Computed values

## Y2Ru3RhSi4 [P-4m2], neutral Rh_{Ru} (site 3 of 3), 30-atom host supercell
r2SCAN results
density of states within about 0.4 eV of the Fermi level: 0.403 states/eV per atom

## PuH3 [P63/mmc], C_{H} (9-fold site), x_C = 16.7%
PBEsol results
remark: not the ground state
density of states within about 0.4 eV of the Fermi level: 1.175 states/eV per atom
spin polarisation near the Fermi level: 91.37 %
net spin moment of the cell: 8.917 μB
largest spin moment on one atom: 3.644 μB

## Hf2V3Rh [R-3m], neutral Rh_{V}, 24-atom host supercell
HISS results
density of states within about 0.4 eV of the Fermi level: 0.506 states/eV per atom

## ScRu2Ge2 [I4/mmm]
vdW-DF-cx results
density of states within about 0.4 eV of the Fermi level: 0.591 states/eV per atom
shear modulus (Hill average): 40.32 GPa
Young's modulus (Hill average): 111.2 GPa
elastic constant C11: 195.7 GPa
elastic constant C12: 124.5 GPa
elastic constant C13: 132.1 GPa

## SrCa6Mg2 [P4/mmm], Cd_{Ca} (site 2 of 3), sublattice concentration 1/24
HSE06 results
density of states within about 0.4 eV of the Fermi level: 0.844 states/eV per atom

## CoNi2InSb [P-6m2]
r2SCAN results
remark: doubtful: a missing or small moment may come from starting with too little spin, or none
density of states within about 0.4 eV of the Fermi level: 0.780 states/eV per atom

## RhPtPdSn [Pmmm]
r2SCAN+SOC results
density of states within about 0.4 eV of the Fermi level: 0.744 states/eV per atom

## Nb2WMoSe8 [P-6m2], neutral F interstitial, 36-atom cell
r2SCAN+D3(BJ) results
density of states within about 0.4 eV of the Fermi level: 0.243 states/eV per atom

## D022 VAl3, Mn_{Al} (site 1 of 2), x_Mn = 6.67%
BLYP results
density of states within about 0.4 eV of the Fermi level: 0.498 states/eV per atom
spin polarisation near the Fermi level: 10.70 %
net spin moment of the cell: 4.09 μB
largest spin moment on one atom: 3.161 μB

## Ag7Cu2 [C2/m]
optB86b-vdW results
density of states within about 0.4 eV of the Fermi level: 0.270 states/eV per atom

## Be12Nb [I4/mmm]
r2SCAN results
density of states within about 0.4 eV of the Fermi level: 0.184 states/eV per atom

## Zr3Ag [Pm-3n], Cd substituting for Ag, 1 in 8
r2SCAN results
density of states within about 0.4 eV of the Fermi level: 1.062 states/eV per atom

## Ti6VSb2 [P-62m], neutral Sb_{Ti} (13-fold site), 27-atom host supercell
r2SCAN+D3(BJ) results
density of states within about 0.4 eV of the Fermi level: 0.927 states/eV per atom

## YScSe2 [R-3m], Te_{Se}, sublattice concentration 1/14
PBEsol results
density of states within about 0.4 eV of the Fermi level: 0.546 states/eV per atom

## Ba2Pt4NiGe3 [P-4m2], neutral Vac_{Pt} (site 1 of 3), 30-atom host supercell
r2SCAN results
density of states within about 0.4 eV of the Fermi level: 0.751 states/eV per atom

## NbRuCu4 [F-43m], Pd substituting for Ru, 12.5% Pd
AM05 results
density of states within about 0.4 eV of the Fermi level: 0.572 states/eV per atom

## Y6BiSe5 [C2/m], neutral Vac_{Se} (site 1 of 3), 36-atom host supercell
r2SCAN results
density of states within about 0.4 eV of the Fermi level: 0.471 states/eV per atom

## Pt3Bi2Se2 [I213]
HISS results
density of states within about 0.4 eV of the Fermi level: 0.176 states/eV per atom

## Ca2Pd3Ga [R-3m], neutral Ga_{Pd}, 24-atom host supercell
r2SCAN results
density of states within about 0.4 eV of the Fermi level: 0.401 states/eV per atom

## MoCuAl4 [P4/mmm], Cr substituting for Mo, 1 in 4
PBEsol results
density of states within about 0.4 eV of the Fermi level: 0.539 states/eV per atom
spin polarisation near the Fermi level: 6.33 %
largest spin moment on one atom: 1.927 μB

## SrPt2B [P3212], Ga_{B}, sublattice concentration 1/9
r2SCAN+SOC results
density of states within about 0.4 eV of the Fermi level: 0.355 states/eV per atom

## Ca2RuZn3 [R-3m], Eu_{Ca}, sublattice concentration 1/8
r2SCAN results
density of states within about 0.4 eV of the Fermi level: 0.612 states/eV per atom
spin polarisation near the Fermi level: 22.19 %
net spin moment of the cell: 7.238 μB
largest spin moment on one atom: 6.864 μB

## FeCoGaSi [F-43m]
HSE06 results
density of states within about 0.4 eV of the Fermi level: 0.405 states/eV per atom

## SrMoNiP2 [I-4m2], neutral C_{i}, 25-atom host supercell
TM results
density of states within about 0.4 eV of the Fermi level: 0.476 states/eV per atom